DFT results

| Compound | Symmetry | System | Theory | Remark | Surface energy [J m⁻²] |
|---|---|---|---|---|---|
| monoclinic AgBaTe3V | No. 11 | (100) face, 7.8 Å thick film | MS1 | doubtful: it includes the strain energy of another functional's geometry | 0.40 |
| orthorhombic Al6Cu5Ni | No. 65 | (010) face, 6.2 Å thick film | HSE | doubtful: it includes the strain energy of another functional's geometry | 0.92 |
| rhombohedral LaY4 | No. 166 | (0001) face, 14.4 Å thick film | HSE | doubtful: it includes the strain energy of another functional's geometry | 0.94 |
| trigonal Co2Fe2NiPt | No. 164 | (10-10) face, 14.0 Å thick film | GGA-PBEsol | - | 2.47 |
| LaPdAg2In4 | R-3m | (10-10) surface, 6.7 Å film | r²SCAN | - | 0.86 |
| tetragonal Be2P2Ra | No. 139 | (100) face, 5.6 Å thick film | HISS | doubtful: it includes the strain energy of another functional's geometry | 0.97 |
| rhombohedral Cu2Sb3 | No. 167 | (10-11) face, 14.0 Å thick film | LDA | doubtful: it includes the strain energy of another functional's geometry | 0.87 |
| tetragonal Mo5Ta3 | No. 107 | (100) face, 4.5 Å thick film | HSE | doubtful: it includes the strain energy of another functional's geometry | 3.10 |
| CsCNSe | Pnma | (010) surface, 15.9 Å film | r²SCAN | - | 0.12 |
| tetragonal CaCo4Sn6 | No. 121 | (001) face, 4.6 Å thick film | GGA-PBEsol | - | 1.30 |
| tetragonal CrNi4 | No. 87 | (001) face, 5.2 Å thick film | r²SCAN | - | 2.29 |
| monoclinic Cr2N5Zr3 | No. 12 | (100) face, 13.1 Å thick film | r²SCAN | - | 1.81 |
| trigonal AgAl3NiPt | No. 156 | (11-20) face, 5.8 Å thick film | HSE | doubtful: it includes the strain energy of another functional's geometry | 1.37 |
| cubic AlRhRuTi | No. 216 | (110) face, 4.3 Å thick film | HSE | doubtful: it includes the strain energy of another functional's geometry | 2.65 |
| hexagonal GaMgSc | No. 189 | (10-10) face, 6.0 Å thick film | r²SCAN | - | 1.46 |
| monoclinic MgO3Zn2 | No. 9 | (010) face, 9.6 Å thick film | HSE | - | 1.20 |